When monoclinic La3NTe3 in C2/m, #12 is calculated with r²SCAN+rVV10 (remark: elastically unstable), the theoretical density is 6.13 g/cm3.